cubic zinc sulfide, zinc divacancy, charge -2, atom: Zn with 3 S at 2.25 to 2.28 Å, 4.1 Å from the defect
functional: r2SCAN ΔSCF
remark: such values missed their lab check, which had only other elements
core-level Zn 2p binding-energy shift (relative to the perfect crystal): 0.21 eV
initial-state part of the Zn 2p shift (relative to the perfect crystal): 0.18 eV
final-state (screening) part of the Zn 2p shift (relative to the perfect crystal): 0.03 eV

amorphous InGaZnO_x (In/Ga/Zn molar ratio 3/1/1), Zn atom (neighbours O at 1.96, 2.01 and 2.03 Å; H at 1.68 Å; nearest metal In at 3.09 Å; 1.68 Å from the defect) at an O vacancy holding one H (charge -1; as H on metal; the missing O was bonded to 2 In and 2 Zn; nearest metals Zn at 1.9 Å, In at 2.2 Å, In at 2.3 Å, Zn at 2.3 Å and Zn at 3.0 Å)
functional: LAK ΔSCF on r2SCAN geometries
remark: not checked against measurements; a learned potential made the glass; it may ionize in a larger cell; metals trap two of the electrons, and in HSE06 such forms are almost never as stable as charge +1; without the cell's charged background, about 0.2 eV higher per unit of positive charge
core-level Zn 2p binding-energy shift (relative to its element's mean in the defect-free film): -0.06 eV

amorphous Ga-Zn oxide (Ga:Zn = 2:1), Zn atom (neighbours O at 1.86, 2.00, 2.09 and 2.29 Å; nearest metal Ga at 2.85 Å; 3.85 Å from the defect) at an O vacancy (charge +2; the missing O was bonded to 2 Ga and 2 Zn; nearest metals Ga at 2.1 Å, Ga at 2.3 Å, Zn at 2.4 Å, Zn at 2.7 Å and Ga at 3.6 Å)
functional: r2SCAN ΔSCF
remark: not checked against measurements; a learned potential made the glass; without the cell's charged background, about 0.2 eV higher per unit of positive charge
core-level Zn 2p binding-energy shift (relative to its element's mean in the defect-free film): 0.25 eV

a-InZnO (In:Zn = 1:5), Zn atom (neighbours O at 1.97, 1.98 and 1.99 Å; H at 1.66 Å; nearest metal Zn at 2.80 Å; 1.66 Å from the defect) at interstitial H (charge -1; as H on metal; nearest metals Zn at 1.7 Å, Zn at 1.7 Å, Zn at 2.9 Å, Zn at 3.1 Å and Zn at 3.2 Å)
functional: LAK ΔSCF on r2SCAN geometries
remark: not checked against measurements; a learned potential made the glass; usually not the lowest form at this charge; without the cell's charged background, about 0.2 eV higher per unit of positive charge
core-level Zn 2p binding-energy shift (relative to its element's mean in the defect-free film): -0.02 eV

a-InZnO (In:Zn = 1:3), Zn atom (with a share of the trapped electrons; neighbours O at 1.98, 2.03 and 2.08 Å; nearest metal Zn at 2.86 Å; 4.31 Å from the defect) at interstitial H (charge -1; as a hydroxyl; nearest metals In at 2.4 Å, In at 2.5 Å, Zn at 2.6 Å, Zn at 2.8 Å and In at 3.0 Å)
functional: r2SCAN ΔSCF
remark: not checked against measurements; a learned potential made the glass; it may ionize in a larger cell; metals trap two of the electrons, and in HSE06 such forms are almost never as stable as charge +1; without the cell's charged background, about 0.2 eV higher per unit of positive charge
core-level Zn 2p binding-energy shift (relative to its element's mean in the defect-free film): -0.19 eV

a-GaZnO (Ga:Zn = 1:1), Zn atom (neighbours O at 1.87, 1.96, 1.99 and 1.99 Å; nearest metal Zn at 2.84 Å), sample 6, generated by quenching, no defect introduced
functional: LAK ΔSCF on r2SCAN geometries
remark: not checked against measurements; a learned potential made the glass
core-level Zn 2p binding-energy shift (relative to its element's mean in the defect-free film): 0.16 eV

amorphous InGaZnO$_4$ with an amorphous SiO$_2$ overlayer, Zn atom (bonded to 1 N at 1.91 Å and 3 O at 1.92 to 2.08 Å; bonded to the added N; 0.5 Å into the amorphous InGaZnO4 from the interface) at an O vacancy with added N (charge +1; 0.3 Å into the amorphous InGaZnO4 from the interface) in a stack
functional: HSE06 ΔSCF
remark: atoms' shifts narrowly missed their lab check; one small model of the interface; includes a wider rearrangement of the stack
core-level Zn 2p binding-energy shift (relative to the same atom without the defect): 0.39 eV

amorphous InGaZnO_x (In/Ga/Zn molar ratio 1/3/6), Zn atom (neighbours O at 2.00, 2.04 and 2.10 Å; H at 1.64 Å; nearest metal Zn at 2.62 Å; 1.64 Å from the defect) at interstitial H (charge -1; as H on metal; nearest metals Zn at 1.6 Å, Zn at 1.7 Å, Zn at 2.9 Å, Zn at 3.1 Å and Zn at 3.2 Å)
functional: r2SCAN ΔSCF
remark: not checked against measurements; a learned potential made the glass; usually not the lowest form at this charge; includes a lasting rearrangement of the glass; without the cell's charged background, about 0.2 eV higher per unit of positive charge
core-level Zn 2p binding-energy shift (relative to its element's mean in the defect-free film): 0.74 eV

a-InZnO (In:Zn = 1:1), Zn atom (neighbours O at 1.93, 1.96 and 2.11 Å; H at 1.70 Å; nearest metal Zn at 2.62 Å; 1.7 Å from the defect) at interstitial H (charge -1; as H on metal; nearest metals Zn at 1.7 Å, Zn at 1.7 Å, Zn at 2.1 Å, In at 3.4 Å and Zn at 3.5 Å)
functional: r2SCAN ΔSCF
remark: not checked against measurements; a learned potential made the glass; usually not the lowest form at this charge; includes a lasting rearrangement of the glass; without the cell's charged background, about 0.2 eV higher per unit of positive charge
core-level Zn 2p binding-energy shift (relative to its element's mean in the defect-free film): 0.43 eV

amorphous In$_3$GaZn$_2$O$_8$ with an amorphous HfO$_2$ overlayer, Zn atom (bonded to 3 O at 1.90 to 2.04 Å and 1 N at 2.01 Å; bonded to the added N; 1.3 Å into the amorphous In3GaZn2O8 from the interface) at an O vacancy with added NH (charge +2; 0.4 Å into the amorphous In3GaZn2O8 from the interface) in a stack
functional: HSE06 ΔSCF
remark: atoms' shifts narrowly missed their lab check; one small model of the interface; includes a wider rearrangement of the stack; the passivant doesn't stay bonded at the defect; a lower structure may be missing
core-level Zn 2p binding-energy shift (relative to the same atom without the defect): 0.26 eV

a-GaZnO (Ga:Zn = 1:5), Zn atom (neighbours O at 1.87, 1.93 and 1.96 Å; nearest metal Zn at 2.72 Å; 2.69 Å from the defect) at an O vacancy (charge +2; the missing O was bonded to 4 Zn; nearest metals Zn at 2.1 Å, Zn at 2.6 Å, Zn at 2.7 Å, Zn at 2.8 Å and Zn at 3.4 Å)
functional: HSE06 ΔSCF on r2SCAN geometries
remark: not checked against measurements; a learned potential made the glass; without the cell's charged background, about 0.2 eV higher per unit of positive charge
core-level Zn 2p binding-energy shift (relative to its element's mean in the defect-free film): 0.94 eV

amorphous InGaZn$_4$O$_7$ with an amorphous Al$_2$O$_3$ overlayer, Zn atom (bonded to 3 O at 1.97 to 2.16 Å and 1 Zn at 2.81 Å; 1.8 Å from the defect's centre; 2.9 Å into the amorphous InGaZn4O7 from the interface) at an O vacancy (charge 0; 2.2 Å into the amorphous InGaZn4O7 from the interface) in a stack
functional: PBEsol ΔSCF on HSE06 geometries
remark: atoms' shifts narrowly missed their lab check; one small model of the interface
core-level Zn 2p binding-energy shift (relative to the mean line inside the amorphous InGaZn4O7 without the defect): 0.53 eV
initial-state part of the Zn 2p shift (relative to the mean line inside the amorphous InGaZn4O7 without the defect): 0.92 eV
final-state (screening) part of the Zn 2p shift (relative to the mean line inside the amorphous InGaZn4O7 without the defect): -0.39 eV

amorphous In-Ga-Zn oxide (In:Ga:Zn = 3:2:1), Zn atom (neighbours O at 1.87, 1.89 and 2.01 Å; nearest metal Zn at 3.18 Å; 2.47 Å from the defect) at an O vacancy (charge +2; the missing O was bonded to 1 In, 1 Ga and 2 Zn; nearest metals Ga at 2.3 Å, Zn at 2.3 Å, Zn at 2.5 Å, In at 2.6 Å and Zn at 3.1 Å)
functional: HSE06 ΔSCF on r2SCAN geometries
remark: not checked against measurements; a learned potential made the glass; without the cell's charged background, about 0.2 eV higher per unit of positive charge
core-level Zn 2p binding-energy shift (relative to its element's mean in the defect-free film): 0.85 eV

amorphous InGaZnO_x (In/Ga/Zn molar ratio 2/1/2), Zn atom (neighbours O at 1.87, 1.94 and 2.01 Å; H at 1.62 Å; nearest metal Zn at 2.70 Å; 1.62 Å from the defect) at an O vacancy holding two H (charge 0; as two H on metals; the missing O was bonded to 2 In and 1 Zn; nearest metals Zn at 2.0 Å, In at 2.1 Å, Zn at 2.9 Å, In at 3.1 Å and Zn at 3.4 Å)
functional: r2SCAN ΔSCF
remark: not checked against measurements; a learned potential made the glass; includes a lasting rearrangement of the glass
core-level Zn 2p binding-energy shift (relative to its element's mean in the defect-free film): -0.12 eV

a-InZnO (In:Zn = 1:2), Zn atom (neighbours O at 1.94, 2.02, 2.03, 2.06 and 2.29 Å; nearest metal Zn at 2.97 Å; 2.92 Å from the defect) at interstitial H (charge +1; as a hydroxyl; nearest metals Zn at 2.3 Å, Zn at 2.5 Å, In at 2.7 Å, In at 2.7 Å and In at 2.7 Å)
functional: r2SCAN ΔSCF
remark: not checked against measurements; a learned potential made the glass; without the cell's charged background, about 0.2 eV higher per unit of positive charge
core-level Zn 2p binding-energy shift (relative to its element's mean in the defect-free film): -0.07 eV

amorphous In-Zn oxide (In:Zn = 2:1), Zn atom (neighbours O at 1.94, 1.95 and 2.01 Å; H at 1.66 Å; nearest metal In at 2.94 Å; 1.66 Å from the defect) at an O vacancy with one H 4.4 Å away (charge -1; as H on metal; the missing O was bonded to 2 In and 2 Zn; the metals nearest to the vacant site are In at 1.8 Å, In at 2.0 Å, Zn at 2.2 Å, Zn at 3.2 Å and In at 3.5 Å)
functional: HSE06 ΔSCF on r2SCAN geometries
remark: not checked against measurements; a learned potential made the glass; the structure isn't a minimum in HSE06; it may ionize in a larger cell; metals trap two of the electrons, and in HSE06 such forms are almost never as stable as charge +1; without the cell's charged background, about 0.2 eV higher per unit of positive charge
core-level Zn 2p binding-energy shift (relative to its element's mean in the defect-free film): -0.02 eV

amorphous In-Ga-Zn oxide (In:Ga:Zn = 2:1:1), Zn atom (neighbours O at 1.98, 2.01, 2.08 and 2.12 Å; H at 1.68 Å; nearest metal Zn at 2.74 Å; 1.68 Å from the defect) at an O vacancy holding one H (charge -1; as H on metal; the missing O was bonded to 1 In, 1 Ga and 1 Zn; nearest metals Ga at 1.5 Å, In at 1.9 Å, Zn at 2.4 Å, Ga at 3.4 Å and Ga at 3.6 Å)
functional: LAK ΔSCF on r2SCAN geometries
remark: not checked against measurements; a learned potential made the glass; it may ionize in a larger cell; metals trap two of the electrons, and in HSE06 such forms are almost never as stable as charge +1; without the cell's charged background, about 0.2 eV higher per unit of positive charge
core-level Zn 2p binding-energy shift (relative to its element's mean in the defect-free film): -0.33 eV

amorphous InGaZnO_x (In/Ga/Zn molar ratio 1/4/1), Zn atom (neighbours O at 2.00, 2.02, 2.04 and 2.17 Å; H at 1.67 Å; nearest metal Ga at 2.89 Å; 1.67 Å from the defect) at interstitial H (charge -1; as H on metal; nearest metals Zn at 1.7 Å, In at 1.8 Å, Ga at 2.8 Å, Ga at 2.9 Å and Ga at 3.4 Å)
functional: LAK ΔSCF on r2SCAN geometries
remark: not checked against measurements; a learned potential made the glass; usually not the lowest form at this charge; without the cell's charged background, about 0.2 eV higher per unit of positive charge
core-level Zn 2p binding-energy shift (relative to its element's mean in the defect-free film): -0.33 eV